With HSE06, we obtain for O5PdSrV (P-1, #2) a calculated least direct gap of 1.86 eV.